Computed values

crystal & symmetry & case & method & remark & result \\
\hline
the reaction O2* → 2 O* on Ru(0001) precovered with 1.3 chd per nm² & - & 1.59 nm² cell, chd: 1,3-cyclohexadiene & optB88-vdW//rev-vdW-DF2 & the same calculation in rev-vdW-DF2 missed its lab check on clean surfaces' barriers; the search may have missed a lower arrangement of the layer; any barrier to entering the layer is left out; the saddle is mainly another motion than the bond's breaking & transition-state energy relative to the gas-phase reactant -2.38 eV \\
HCN(ads) → CH(ads) + N(ads) on hexagonal MoSi$_{2}$(10-11) (Si termination) & - & - & optB88-vdW//rev-vdW-DF2 & not checked against measurements & reaction energy with each species adsorbed separately 0.16 eV \\
Pca2_1 Hf$_{0.5}$Zr$_{0.5}$O$_{2}$ (101) slab in vacuum (8 cation layers) & - & polar axis c, Hf and Zr in alternate planes, at +3% biaxial strain, with 1 × (OH⁻ added on the positive face and H⁺ added on the negative face) per 39 Å² cell & r2SCAN on r2SCAN+rVV10 geometries & not checked against measurements; sensitive to the arrangement of H & E$_{vac}$(P+ face) − E$_{vac}$(P− face) 1.66 eV \\
an extra Ag atom in amorphous Ta50N32O18 & - & relaxed from the largest voids, mean over sites & RPBE on r2SCAN geometries & the same calculation in r2SCAN missed its lab check; a learned potential made the glass; other atoms move most in some hops; the glass settled further at some sites; single hops understate the barrier to diffusion & lowest single-hop migration barrier 0.97 eV; solution energy at the easiest hop's saddle against bulk Ag 3.19 eV \\
a-InGaO (In:Ga = 3:1) & - & O atom (of a hydroxyl; neighbours In at 2.18 Å (which has 5 O), In at 2.25 Å (5 O), In at 2.29 Å (6 O); H at 1.007 Å; 1.01 Å from the defect) at interstitial H (charge +1; as a hydroxyl; nearest metals In at 2.5 Å, In at 2.7 Å, In at 2.7 Å, Ga at 2.8 Å and Ga at 2.9 Å) & LAK on r2SCAN geometries & such values missed their lab check; a learned potential made the glass; includes a lasting rearrangement of the glass & ¹⁷O QCC (C_Q) -4.69 MHz; EFG asymmetry parameter η 0.49 \\
near-interface Si dangling bond (back bonds: 2 N, 1 O) in Si$_{4}$O$_{5}$N$_{2}$ on Si(001) & - & 4.1 Å into the amorphous Si4O5N2 from interface 1, total charge 0, reaction: Si-H + HF → Si-F + H2 & r2SCAN + transition-state theory with a kT/h prefactor & one path at one site in one model; an end point may not be fully relaxed; more than one step, with one saddle converged; the products have a lower arrangement; not checked against measurements & log10 of the reverse-reaction rate per second with zero-point vibrational energy correction, 125 °C -11.8; log10 of the reverse-reaction rate per second with zero-point vibrational energy correction, 400 °C -1.5 \\
gas-phase GeCl$_{3}$(OH) fragmenting into GeCl$_{2}$(OH) and atomic chlorine & - & - & PBE0-D3(BJ)//ωB97X-D3(BJ) & not checked against measurements & ΔE$_{diss}$(0 K) 3.81 eV \\
amorphous Ga-Zn oxide (Ga:Zn = 1:2) & - & O atom (bonded to 1 Ga and 3 Zn; 2.89 Å from the defect) at an O vacancy (charge 0; the missing O was bonded to 2 Ga and 1 Zn; nearest metals Ga at 1.5 Å, Ga at 1.6 Å, Zn at 2.0 Å, Zn at 2.7 Å and Zn at 3.6 Å) & HSE06 on r2SCAN geometries & such values missed their lab check; a learned potential made the glass & ¹⁷O QCC (C_Q) 1.91 MHz \\
amorphous multicomponent oxide with In, Ga and Zn cations in a mole ratio of 3:1:1 & - & O atom (bonded to 1 In, 1 Ga and 1 Zn at 1.82 to 2.10 Å), melt-quench model no. 3, without defects & LAK on r2SCAN geometries & such values missed their lab check; a learned potential made the glass; the sign means little, as η is near 1 & ¹⁷O QCC (C_Q) -3.56 MHz \\
SiO$_{2}$(101) (α-cristobalite, 4.9 single silanols/nm²) & - & band of the O-H stretch of OH bonded to Si (3 modes per cell) at the reacting site before the step O-H* + SiMe3Cl → O-SiMe2Cl* + CH4, computational cell 1.6 nm² in area & DFT (PBEsol) & not checked against measurements & infrared intensity per cell for polarization perpendicular to the surface 4.5 km/mol \\
disilicon dinitride oxide & Cmc2$_{1}$, orthorhombic & point defect Ti$_{\mathrm{Si}}$, charge -1, spin 1/2, about C1 symmetry, nucleus: Si with 1 O at 1.64 Å and 3 N at 1.67 to 1.74 Å, 3.09 Å from the atom with the most spin & PBEsol on HSE06 geometries & - & integrated spin magnetization in the atom's Voronoi volume 0.013 electrons \\
aqueous-phase Si-Si bond-breaking reaction of HF$_{2}$⁻ with Si(OSiH$_{3}$)$_{2}$(SiH$_{3}$)-SiH$_{3}$ (a model compound for silicon underneath its native oxide layer) & - & 3 added explicit waters, c(etchant) = 1 mol/L, along the associative path & ωB97M-V/C-PCM//B3LYP-D4 & this method missed its lab check; the change with temperature is unreliable; B3LYP-D4 and ωB97M-V disagree, so the saddle may be misplaced & log₁₀(k$_{TST}$/s⁻¹) per bond (80 °C, [etchant] = 1 M) 2.2 \\
wurtzite Al0.75Sc0.25N with Zn on 8.33% of the cation sites and O on 8.33% of the anion sites & - & stress-free, one quasi-random Al32Sc12Zn4N44O4 cell, uniform polarization reversal through the layered hexagonal structure & DFT (PBEsol) & - & half the switched polarization along c 112.4 μC/cm² \\
zinc monoxide & - & (v$_{\mathrm{O}}$–F$_{\mathrm{O}}$) defect complex, charge +1, atom: F with 4 Zn at 2.14 to 2.32 Å, part of the defect & PBEsol ΔSCF on r2SCAN geometries & such values missed their lab check, which had only other elements & F 1s core-level binding energy shift relative to substitutional F on the O site in charge state +1 -0.17 eV \\
(001) TiO$_{2}$/SiO$_{2}$ SL (anatase) & - & m = 3 and n = 1 cation layers, stress σ = 0, C2 & DFT (PBEsol) & not checked against measurements & wavenumber of the lowest-lying optic mode at the Brillouin-zone centre (24-atom cell, no LO–TO splitting) 96 cm^-1; maximum zone-center optical frequency ω$_{max}$ for the 24-atom cell excluding LO-TO splitting 842 cm^-1 \\
monoclinic HfO2(001) between TaN(001) electrodes & - & N atom (bonded to 6 Ta at 2.18 to 2.45 Å; 4.2 Å into the electrode from the electrode's outer plane) in a stack & r2SCAN ΔSCF & atoms' shifts narrowly missed their lab check; one small model of the interface; the stack has a lower, rebuilt form & N 1s BE (vs. E$_{F}$, calibrated to one measured line) 397.76 eV; N 1s core-level shift (CLS) with respect to the mean line inside the electrode 0.05 eV \\
hydrogenated amorphous silicon carbonitride (SiCN:H) with 39% H (modelled as Si36N22C28H54) & - & reaction Si-CH3 + NH3 → Si-NH2 + CH4 of one molecule with one Si-CH3 bond, at one 1.87 Å bond picked as typical, with the attacked Si bonded to 2 N and 2 C, and the leaving C to 3 H and 1 Si at angles of 110°, 111° and 113° to the bond, in the product & r2SCAN+rVV10 & the glass is a bond-switching model & distance of the molecule's nitrogen atom from the attacked silicon atom 1.73 Å \\
BCl$_{3}$ on the bare p(2×2)-reconstructed Si(100) surface with buckled dimers & - & undissociated, 0.85 molecules/nm² & r2SCAN+rVV10 & at best metastable, as a reacted form is lower in r2SCAN+rVV10 & net charge of the adsorbed species by Bader partitioning -1.00 e; E$_{vac}$(after adsorption) − E$_{vac}$(before adsorption) 0.94 eV \\
N on O's site in amorphous In-Ga-Zn oxide (In:Ga:Zn = 4:2:3) & - & at an O site originally bonded to Ga at 1.85 Å, In at 2.09 Å, In at 2.14 Å, Fermi level at the conduction band minimum, against ½N2 and ½O2 & DD-PBE0 & a learned potential made the glass; not checked against measurements, and a related check on crystals missed; one site in one model; includes a lasting rearrangement of the glass & ΔE$_{f}$ (charge -1) 3.91 eV \\
gas-phase dissociative ionization e⁻ + SeHEt → SeEt + H⁺ + 2 e⁻ & - & - & CCSD(T)//ωB97X-D3(BJ) & not checked against measurements & thermochemical threshold at 0 K 16.81 eV \\
monoclinic hafnium dioxide & - & point defect Fe$_{\mathrm{i}}$, charge +2, spin 2, about Ci symmetry, nucleus: Fe with 4 O at 1.94 to 1.98 Å and 2 Hf at 2.54 Å, part of the defect and with the most spin & PBEsol on HSE06 geometries & transition-metal guests' couplings missed their lab check; the orbital term is left out, and may be large & ⁵⁷Fe Fermi contact coupling -6.79 MHz; anisotropic ⁵⁷Fe hyperfine coupling constant b (A∥ = a + 2b) -4.75 MHz \\
amorphous multicomponent oxide with In, Ga and Zn cations in a mole ratio of 1:3:2 & - & Ga atom (bonded to 4 O; 3.00 Å from the defect) at interstitial H (charge +1; as a hydroxyl; nearest metals Ga at 2.4 Å, In at 2.7 Å, In at 2.7 Å, Ga at 3.0 Å and Zn at 3.3 Å) & HSE06 on r2SCAN geometries & such values missed their lab check; a learned potential made the glass & ⁷¹Ga quadrupole coupling constant (C_Q) -7.6 MHz \\
Mo on Si's site in free-standing monolayer MoSi2N4 & - & - & rev-vdW-DF2 & not checked against measurements & formation energy when neutral (from bcc Mo and diamond-structure Si) 4.57 eV \\
rock-salt tantalum(IV) carbide & Fm-3m, cubic & J ∥ [1-10] on (110), single crystal, Fuchs-Sondheimer-type diffuse surfaces with p = 0 & r2SCAN + a Boltzmann size-effect model & not checked against measurements; its bulk resistivity comes from a calculation that missed its lab check; the phonons aren't converged & ρ$_{film}$ (5 nm, 295 K) 30.2 μΩ·cm; ρ$_{film}$ (10 nm, 295 K) 25.2 μΩ·cm; ρ$_{film}$ (20 nm, 295 K) 22.9 μΩ·cm \\
reaction Ir(EtCp)(cod)* + O* → Ir(cod)* + cyclo[C(CH2CH3)(O)CHCHCHCH]* on Ir(111) & - & cod: 1,5-cyclooctadiene & rev-vdW-DF2 & this method missed its lab check; DFT didn't follow the whole path & E$_{a}$ relative to separately adsorbed reactants 0.53 eV \\
phosphosilicate glass (PSG) with P:Si = 1:8 (Si$_{32}$P$_{4}$O$_{74}$ model) & - & reaction P-O + HF → P-F + H-O of one molecule with one P-O bond, one scissile bond of 1.58 Å selected for a low-lying transition state, with 4 O around the target P and 2 P around the leaving O, whose other bond is at 132° to it & transition-state theory on r2SCAN+rVV10 & not checked against measurements; the glass is a bond-switching model; other bonds change too; the highest of 3 saddles; the H passes by way of another atom; rough, as the saddle's unstable mode wasn't resolved; a higher saddle may lie on the way; no tunnelling or back reaction & log10 of the reaction rate per bond in s⁻¹ at 400 °C, in equilibrium with the gas at 1 bar 2.3; log10 of the reaction rate per bond in s⁻¹ at 900 °C, in equilibrium with the gas at 1 bar 3.6 \\
tellurium-I & - & point defect Sn$_{\mathrm{Te}}$ & HSE06 hybrid DFT & an unsure finite-size correction; spin-orbit coupling matters here, and is left out; may be too deep; a charge may not be stable; this method missed its lab check & (−/0) charge transition level above the VBM 0.08 eV; (−/0) charge transition level below the CBM 0.64 eV; (2−/−) charge transition level above the VBM 0.18 eV; (2−/−) charge transition level below the CBM 0.54 eV \\
ionizing collision of an electron with a free YBr$_{3}$ molecule producing YBr$_{2}$ + Br⁺ + 2e & - & - & B2GP-PLYP-D3(BJ)//ωB97X-D3(BJ) & not checked against measurements & thermochemical threshold at 0 K 16.26 eV \\
wurtzite AlN with La on 8.33% of the cation sites & - & (0001) film at +2% biaxial strain, one quasi-random Al44La4N48 cell & r2SCAN+rVV10 & not checked against measurements & stiffened longitudinal acoustic velocity along c 9.46 km s⁻¹ \\
amorphous InGaZnO4 (cooled at 3 K/ps) & - & Ga atom (bonded to 4 O; 2.89 Å from the defect) at an O vacancy holding one H (charge -1; as H on metal; the missing O was bonded to 3 In; nearest metals In at 1.6 Å, In at 2.1 Å, In at 2.2 Å, Ga at 2.9 Å and Ga at 3.5 Å) & r2SCAN meta-GGA & such values missed their lab check; a learned potential made the glass; metals trap two of the electrons, and in HSE06 such forms are almost never as stable as charge +1 & ⁷¹Ga quadrupole coupling constant (C_Q) 10.0 MHz; EFG asymmetry parameter η 0.37 \\
polar orthorhombic (Pca21) ZrO2 with Zn on 3.12% of the cation sites and compensating vacancies on 1.56% of the O sites & - & stress-free, one quasi-random Zr31ZnO63 cell, uniform polarization reversal through the tetragonal structure & DFT (PBEsol) & not checked against measurements & ΔE$_{sw}$ (switching barrier) 28.5 meV per formula unit; end-point energy difference of the switching path (final minus initial) at fixed dopant arrangement 7.2 meV per formula unit; half the switched polarization along c 49.8 μC/cm² \\
gas-phase reaction TiCp2Me2 + HF → TiCpMe2F + CpH & - & - & r2SCAN-D4//PBE0-D3(BJ) & not checked against measurements & heat of reaction at 298 K (ΔH, negative if exothermic) -53.7 kJ mol⁻¹ \\